Computed values

At the binary-encounter-Bethe (BEB) theory on Hartree-Fock orbitals with an ωB97M-V threshold level, gaseous GeFCl3 (name: trichlorofluorogermane) (remark: not checked against measurements) shows a total electron-impact ionization cross section at 15 eV of 0.669 Å², a total electron-impact ionization cross section at 20 eV of 3.27 Å², a total electron-impact ionization cross section at 30 eV of 7.27 Å², a total electron-impact ionization cross section at 50 eV of 10.8 Å², a total electron-impact ionization cross section at 70 eV of 11.7 Å² and a total electron-impact ionization cross section at 100 eV of 11.5 Å².

At the PBEsol on HSE06 geometries level, a nearest-neighbor B_C–B_C pair in 4H-SiC (4H polytype, charge -1, spin 1/2, on the quasi-cubic site of C and the quasi-cubic site of C, about Cs symmetry, nucleus: Si with 4 C at 1.88 to 1.89 Å, 4.78 Å from the atom with the most spin, mean of 2 alike) (remark: the isotropic part lacks core polarization) shows an isotropic ²⁹Si hyperfine coupling a of -5.75 MHz and an axial ²⁹Si hyperfine coupling b (A∥ = a + 2b) of -1.56 MHz.

According to optB88-vdW//rev-vdW-DF2, the elementary step cyclo[CH2CH2CH2CHCHCH]* → 1,3-CHD* + H* over Ir(111) (chd: 1,3-cyclohexadiene) (remark: not checked against measurements) has a reaction energy (each species adsorbed separately) of -0.21 eV.

At the r²SCAN level, a Zn atom (bonded to 4 O; 3.25 Å from the defect) at interstitial H (charge +1; as a hydroxyl; nearest metals Zn at 2.3 Å, In at 2.6 Å, Ga at 2.6 Å, Zn at 2.7 Å and In at 3.0 Å) in a-InGaZnO4 model prepared by cooling at 270 K/ps (remark: such values missed their lab check; a learned potential made the glass; the sign means little, as η is near 1) shows a quadrupole coupling C_Q of ⁶⁷Zn of -18.4 MHz and a field-gradient asymmetry η of 0.93.

At the RPBE level, diffusion of the Si vacancy along the coincidence interface of B20 CoSi(001) with TiN(001) (coincidence-site match of 4:9 surface cells, θ = 0°, TiN strain -2.4%, -2.4%) (remark: the same calculation in r2SCAN missed its lab check; an idealized interface; not relaxed in its magnetic state; the interface was relaxed in a higher electronic state) shows a segregation energy from the same defect in bulk CoSi (negative if bound) of -1.07 eV.

At the PBE0-D3(BJ)//ωB97X-D3(BJ) level, electron-impact cracking of CCl2Br2 gas to CCl2Br⁺ + Br + 2e⁻ shows a thermochemical threshold energy at 0 K of 10.13 eV.

At the LAK on r²SCAN geometries level, a Zn atom (bonded to 4 O; 3.77 Å from the defect) at interstitial H (charge -1; as H on metal; nearest metals Zn at 1.6 Å, Zn at 1.7 Å, In at 3.0 Å, Zn at 3.3 Å and In at 3.4 Å) in amorphous In-Zn-O with In:Zn = 2:1 (remark: such values missed their lab check; a learned potential made the glass; usually not the lowest form at this charge) shows a quadrupole coupling C_Q of ⁶⁷Zn of 18.7 MHz.

According to RPBE-D3//r²SCAN+rVV10, GeH4 on clean Ge(100)-p(2×2) with buckled dimers (non-dissociative adsorption, θ = 0.78 nm⁻²) (remark: the same calculation in r2SCAN+rVV10 missed its lab check; at best metastable, as a reacted form is lower in r2SCAN+rVV10) has an adsorption energy (negative if bound) of -0.21 eV.

According to r²SCAN, an In atom (bonded to 6 O; 3.69 Å from the defect) at an O vacancy holding one H (charge +1; as H on metal; the missing O was bonded to 3 In and 1 Zn; nearest metals Zn at 2.0 Å, In at 2.2 Å, In at 2.5 Å, In at 2.5 Å and In at 3.6 Å) in amorphous In-Ga-Zn oxide (In:Ga:Zn = 3:1:2) (remark: not checked against measurements; a learned potential made the glass; without the cell's charged background, about 0.2 eV higher per unit of positive charge; with the core hole its sign may differ) has an initial-state In 1s binding-energy shift (relative to its element's mean in the defect-free film) of -0.07 eV and an initial-state In 1s binding-energy shift (relative to the same atom without the defect) of 0.03 eV.

According to harmonic transition-state theory on optB88-vdW//rev-vdW-DF2, the reaction HCN* → CH* + N* on Ru(0001) precovered with 9.8 CH per nm² (surface cell area 1.02 nm²) (remark: the same calculation in rev-vdW-DF2 missed its lab check on clean surfaces' barriers; any barrier to entering the layer is left out) has a log10 of the reaction probability per collision from the gas (300 °C, if the layer doesn't block it) of -0.7.

At the r²SCAN+SOC level, Rh2LiSi2 (P4/mbm) (r2SCAN lattice parameters and atomic positions) shows a product ρλ of resistivity and mean free path (constant mean free path, along a) of 20.5 ×10⁻¹⁶ Ω m², a product ρλ of resistivity and mean free path (constant mean free path, along c) of 17.2 ×10⁻¹⁶ Ω m² and a product ρλ of resistivity and mean free path (constant mean free path, from the conductivity's mean over directions) of 19.3 ×10⁻¹⁶ Ω m².

At the HSE level, a single oxygen vacancy with an added SH unit near the amorphous HfO2/amorphous In2O3 heterointerface (within non-crystalline In2O3, 0.6 Å from interface no. 1) (remark: one site in one model; a lower structure may be missing; the passivant doesn't stay bonded at the defect; includes a wider rearrangement of the stack; not checked against measurements) shows a binding energy (positive if bound) relative to a free SH radical (Fermi level at the VBM of amorphous In2O3) of 3.89 eV and a binding energy (positive if bound) relative to a free SH radical (Fermi level at mid-gap of amorphous In2O3) of 2.87 eV.

At the DD-r²SCAN level, the H_i defect in ferroelectric orthorhombic HfO2 (spin state with total moment 0 μB for defect charge +1 and 1 μB for defect charge 0) (remark: one charge is never the lowest (negative U); such values missed their lab check) shows a relaxation energy (charge +1, from the geometry of charge 0) of 1.72 eV, a Huang Rhys factor (charge +1, from the geometry of charge 0) of 40, an effective phonon energy (charge +1, along the +1/0 configuration coordinate) of 40 meV, an effective phonon energy (charge 0, along the +1/0 configuration coordinate) of 40 meV and an emission width at 0 K (hole capture at charge 0) of 0.72 eV.

According to LDA, the tetragonal (P42/nmc) phase of ZrO2 doped with Sr on 6.25% of cation sites, with 3.12% of the O sites vacant for charge compensation (epitaxially strained to the (001) plane of the polar phase at 0% biaxial strain, in its own lowest-energy orientation, single Zr30Sr2O62 SQS) (remark: the same calculation in r2SCAN+rVV10 missed its lab check) has a mean static permittivity (at fixed strain) of 54.5, a static permittivity normal to the film (at fixed strain, with its fourfold axis in the film's plane) of 84.6, a lowest principal static permittivity (at fixed strain) of 24.2, a middle principal static permittivity (at fixed strain) of 42.8 and a highest principal static permittivity (at fixed strain) of 96.6.

At the rev-vdW-DF2 level, the reaction W((CH3)3CN)2* → W((CH3)3CN)* + (CH3)3CN* on Si-terminated tetragonal WSi2(112) (remark: a much lower path may exist) shows a W-N distance in the transition state (breaking bond) of 2.97 Å, a magnitude of the transition state's imaginary frequency (rigid slab) of 59 cm-1, a net Bader charge on the adsorbate in the transition state of -0.75 e and a zero-point correction to the forward barrier of -0.05 eV.

According to optB88-vdW//r²SCAN+rVV10, the reaction AsH3 → AsH2* + H* (with the H going to the surface's N, opening one of the surface's Si-N bonds) on amorphous Si3N4 with 4.3 NH2 and 4.3 NH per nm² (1.16 nm² cell) (remark: not checked against measurements; its edge-sharing tetrahedra may be unusually reactive; one patch of a glass that a learned potential made; the slab has a lower form) has a reaction energy (from the separated reactants to the adsorbed products) of -0.19 eV.

At the r²SCAN level, a Zn atom (bonded to 4 O; 3.53 Å from the defect) at an O vacancy (charge 0; the missing O was bonded to 2 In, 1 Ga and 1 Zn; nearest metals Zn at 1.4 Å, In at 2.3 Å, In at 2.4 Å, Ga at 2.4 Å and Zn at 3.5 Å) in amorphous In-Ga-Zn oxide (In:Ga:Zn = 2:1:1) (remark: not checked against measurements; a learned potential made the glass; it may ionize in a larger cell; with the core hole its sign may differ) shows an initial-state Zn 1s binding-energy shift (relative to its element's mean in the defect-free film) of -0.03 eV and an initial-state Zn 1s binding-energy shift (relative to the same atom without the defect) of 0.15 eV.

At the HISS level, near-interfacial O_i defect in an a-Al2O3/a-InGaZnO4 stack (5.3 Å into the amorphous InGaZnO4 from interface 2, bonded to 1 Ga + 1 O + 1 Zn at charge +2, bonded to 1 Ga + 2 In at charge -2) (remark: one site in one model; the same calculation in HSE06 missed its lab check) shows an effective correlation energy U (charge 0) of 0.95 eV.

According to transition-state theory on rev-vdW-DF2//r²SCAN+rVV10 (no better than guessing on published processes), the initial uptake of HfCl4 after the inhibitor aniline (100 Pa; a full layer wherever it stays) on pair of bare Cu(100) and, as its reference, amorphous SiO2 with 4.1 OH/nm² (precursor pressure at the surface 10 Pa) (remark: this method missed its lab check on sticking probabilities; first steps on ideal surfaces, not a film's selectivity; one patch of a glass that a learned potential made; the limits are for a further step that takes 1 s or no time; the slab has a lower form; this approach missed its lab check on selectivity; uptake on Cu(100) may be too high) has a lower limit of log10 of the uptake rate on Cu(100) over that on SiO2 (150 °C) of -12.6, a lower limit of log10 of the uptake rate on Cu(100) over that on SiO2 (250 °C) of -7.9, a lower limit of log10 of the uptake rate on Cu(100) over that on SiO2 (350 °C) of -8.5, a upper limit of log10 of the uptake rate on Cu(100) over that on SiO2 (150 °C) of -8.4, a upper limit of log10 of the uptake rate on Cu(100) over that on SiO2 (250 °C) of 0.4 and a upper limit of log10 of the uptake rate on Cu(100) over that on SiO2 (350 °C) of 1.0.

According to harmonic transition-state theory on RPBE//rev-vdW-DF2, the splitting of adsorbed CHNH2 into adsorbed CHNH and one hydrogen adatom on the silicon-terminated (210) face of HfSi (axis lengths b < c < a) has a log10 of the forward rate constant in s⁻¹ (200 °C) of -0.3, a log10 of the forward rate constant in s⁻¹ (300 °C) of 2.1, a log10 of the forward rate constant in s⁻¹ (400 °C) of 3.8 and a log10 of the backward rate constant in s⁻¹ (300 °C, per site at unit coverages) of 3.9.

At the LC-ωPBE-D3(BJ)/SMD//B3LYP-D4 level, aqueous Zr-O scission with HBr as the etching species (Zr(OH)3-OZr(OH)3 cluster for ZrO2) (reactants plus 3 explicit H2O, preformed etchant complex conc. 1 M, incoming group attaches to the metal first) (remark: this method missed its lab check; the metal has fewer neighbors than in many solids, so may react far more easily than its film; the metal may hold too few waters; ωB97M-V's barriers on metals are below measured ones; forms with a further bridge, which can be much lower, were left out) shows a Gibbs energy barrier at 25 °C (largest rise from the reactants or any minimum reached first) of 52.0 kJ/mol and a log10 of the Eyring rate per bond in s⁻¹ (25 °C, 1 mol/L of preassociated etchant) of 3.7.

According to harmonic transition-state theory on RPBE//rev-vdW-DF2, the reaction Ti(CH3)Cl3* + H* → TiCl3* + CH4* on Si-terminated C49-TiSi2(021) (axes a < c < b) (remark: the surface itself rearranges; DFT didn't follow the whole path) has a log10 of the backward rate constant in s⁻¹ (300 °C, per site at unit coverages) of -4.0.

According to HSE06 on r²SCAN geometries, an O atom (bonded to 3 Ga and 1 Zn; 2.80 Å from the defect) at an O vacancy (charge +2; the missing O was bonded to 1 Ga and 2 Zn; nearest metals Ga at 2.3 Å, Zn at 2.9 Å, Ga at 2.9 Å, Zn at 2.9 Å and Ga at 3.3 Å) in amorphous Ga-Zn oxide (Ga:Zn = 5:1) (remark: such values missed their lab check; a learned potential made the glass) has a quadrupole coupling C_Q of ¹⁷O of 3.57 MHz.

At the HSE level, a nearest-neighbor V_Ga–Ge_Ga pair in wurtzite GaN (P63mc) (charge +1, spin 3/2, about C1 symmetry, nucleus: Ga with 4 N at 1.92 to 1.97 Å, 5.18 Å from the atom with the most spin) (remark: the ground state is unsure; the isotropic part lacks core polarization) shows an isotropic ⁶⁹Ga hyperfine coupling a of -37.2 MHz and an axial ⁶⁹Ga hyperfine coupling b (A∥ = a + 2b) of -0.38 MHz.